First-principles data

1. HgCd2ZnLa4Si4 (C2, #5), pressurized to 4.5 GPa: BLYP density of states N(E) averaged over approximately E_F ± 0.4 eV 0.625 states/eV per atom
2. La8As2Sb2SeS3 (C2/m, #12): HISS density of states N(E) averaged over approximately E_F ± 0.4 eV 0.324 states/eV per atom
3. AlGa2N2As (P63mc, #186): LDA density of states N(E) averaged over approximately E_F ± 0.4 eV 0.173 states/eV per atom
4. Ag2InSn (P21/m): PBEsol density of states N(E) averaged over approximately E_F ± 0.4 eV 0.359 states/eV per atom
5. In2Y7Se3 (C2/m, #12), (001) biaxial strain, ε = -1.5%: LDA (remark: doubtful: the average over energy may be far from the value at the Fermi level itself, and can even change the other way) density of states N(E) averaged over approximately E_F ± 0.4 eV 0.894 states/eV per atom
6. InSb (Pmna, #53), +1.5% strain applied along the [001] axis: v2-sregTM density of states N(E) averaged over approximately E_F ± 0.4 eV 0.534 states/eV per atom
7. PdLaSb2 (P4/nmm, #129), cell parameters taken from UPdSb2: HSE06 density of states N(E) averaged over approximately E_F ± 0.4 eV 0.455 states/eV per atom
8. Ni2CuAu9 (Cmmm, #65): r²SCAN+rVV10 density of states N(E) averaged over approximately E_F ± 0.4 eV 0.519 states/eV per atom
9. AlCu6Ti5 (Immm, #71), (010) biaxial strain, ε = +0.8%: HSE06 density of states N(E) averaged over approximately E_F ± 0.4 eV 0.453 states/eV per atom, spin polarization around the Fermi energy -3.11 %, largest local magnetic moment (spin contribution) 1.113 Bohr magnetons
10. PdNiPt10 (P2/m, #10): r²SCAN+rVV10 density of states N(E) averaged over approximately E_F ± 0.4 eV 1.000 states/eV per atom, spin polarization around the Fermi energy -5.34 %, largest local magnetic moment (spin contribution) 1.164 Bohr magnetons
11. Mg5MnPt6 (Immm): r²SCAN+rVV10 (remark: not the ground state) density of states N(E) averaged over approximately E_F ± 0.4 eV 0.229 states/eV per atom, spin polarization around the Fermi energy -7.26 %, largest local magnetic moment (spin contribution) 4.204 Bohr magnetons
12. HfCo6Ge4 (P-6m2, #187): r2SCAN density of states N(E) averaged over approximately E_F ± 0.4 eV 0.703 states/eV per atom, Hill-averaged shear modulus G_H 89.25 GPa, Hill-averaged Young's modulus 233.9 GPa, C11 309.7 GPa, C12 143.9 GPa, C13 158.8 GPa
13. VZr2HfN4 (Cm, #8): PBEsol density of states N(E) averaged over approximately E_F ± 0.4 eV 0.407 states/eV per atom, largest local magnetic moment (spin contribution) 0.934 Bohr magnetons
14. Pd3NbGe2 (P63/mmc, #194), cell parameters taken from NbNi3Ge2: r2SCAN density of states N(E) averaged over approximately E_F ± 0.4 eV 0.554 states/eV per atom
15. ZrSi5CGe5 (P3m1, #156): rev-vdW-DF2 density of states N(E) averaged over approximately E_F ± 0.4 eV 0.456 states/eV per atom
16. Al2Zn2Ti2Hf (C2/m, #12), +2.25% (001) biaxial strain, out-of-plane dimension fixed: HSE06 density of states N(E) averaged over approximately E_F ± 0.4 eV 0.523 states/eV per atom, E_strained − E_unstrained 13.42 meV/atom, mean in-plane normal stress in the tension-positive convention 5.536 GPa
17. Nb2AsP (Cm, #8), uniaxial strain ∥ [001]: +3%, transverse dimensions constant: r2SCAN density of states N(E) averaged over approximately E_F ± 0.4 eV 0.265 states/eV per atom, E_strained − E_unstrained 13.68 meV/atom, uniaxial stress (tension positive) 8.706 GPa
18. Pd3Pt3Mn2 (P1, #1), cell parameters taken from Mn2Pt3Ni3: r2SCAN density of states N(E) averaged over approximately E_F ± 0.4 eV 0.667 states/eV per atom, largest local magnetic moment (spin contribution) 3.630 Bohr magnetons
19. FeCrB4 (P6/mmm, #191): r²SCAN+SOC density of states N(E) averaged over approximately E_F ± 0.4 eV 0.408 states/eV per atom, largest local magnetic moment (spin contribution) 2.132 Bohr magnetons, largest absolute orbital contribution to an atom's magnetic moment 0.039 Bohr magnetons
20. Zr2Sn2Se7Te (Pm, #6): r²SCAN+rVV10 density of states N(E) averaged over approximately E_F ± 0.4 eV 0.216 states/eV per atom
21. VWO4 (I41md, #109): revTPSS density of states N(E) averaged over approximately E_F ± 0.4 eV 0.381 states/eV per atom
22. C4N5S3 (P-1), +1% biaxial strain in the (100) plane: LDA density of states N(E) averaged over approximately E_F ± 0.4 eV 0.183 states/eV per atom
23. NiPdZn10 (Imm2), +2.25% uniaxial strain along [010]: r2SCAN density of states N(E) averaged over approximately E_F ± 0.4 eV 0.275 states/eV per atom, E_strained − E_unstrained 2.973 meV/atom, uniaxial stress (tension positive) 3.262 GPa
24. PtPd4Mn (C2/m, #12), (001) biaxial strain, ε = +1%: HSE06 density of states N(E) averaged over approximately E_F ± 0.4 eV 0.592 states/eV per atom, spin polarization around the Fermi energy -32.50 %, largest local magnetic moment (spin contribution) 4.488 Bohr magnetons
25. Ti3ZrSe6Te2 (P3m1, #156): LDA density of states N(E) averaged over approximately E_F ± 0.4 eV 0.419 states/eV per atom
26. RuTiBaO6 (P312, #149): optPBE-vdW density of states N(E) averaged over approximately E_F ± 0.4 eV 0.390 states/eV per atom, spin polarization around the Fermi energy 67.97 %, largest local magnetic moment (spin contribution) 1.296 Bohr magnetons
27. Nb3TaN4 (P21/m, #11), pressurized to 12 GPa: r2SCAN (remark: doubtful: the cell's symmetry or starting geometry may have kept it from a lower structure) density of states N(E) averaged over approximately E_F ± 0.4 eV 0.340 states/eV per atom
28. MoNb2Ta2P5 (P-6m2, #187), -1.5% strain applied along the [11-20] axis: r2SCAN density of states N(E) averaged over approximately E_F ± 0.4 eV 0.285 states/eV per atom, E_strained − E_unstrained 2.807 meV/atom, uniaxial stress (tension positive) -3.810 GPa
29. Ni2PtCo3 (I41/amd, #141), (001) biaxial strain, ε = +2.4%: PBEsol density of states N(E) averaged over approximately E_F ± 0.4 eV 1.177 states/eV per atom, spin polarization around the Fermi energy -63.46 %, largest local magnetic moment (spin contribution) 1.757 Bohr magnetons, E_strained − E_unstrained 10.02 meV/atom, mean in-plane normal stress in the tension-positive convention 5.770 GPa
30. Al8Fe4La (I4/mmm, #139), (001) biaxial strain, ε = -2.25%: AM05 density of states N(E) averaged over approximately E_F ± 0.4 eV 0.635 states/eV per atom, spin polarization around the Fermi energy -30.76 %, largest local magnetic moment (spin contribution) 1.432 Bohr magnetons
31. Al4CuZnO8 (F-43m, #216), pressurized to 8 GPa: LDA density of states N(E) averaged over approximately E_F ± 0.4 eV 0.253 states/eV per atom, spin polarization around the Fermi energy -69.81 %, largest local magnetic moment (spin contribution) 0.595 Bohr magnetons
32. Sn3NbS5Se3 (Cm, #8), pressurized to 1 GPa: MS1 density of states N(E) averaged over approximately E_F ± 0.4 eV 0.300 states/eV per atom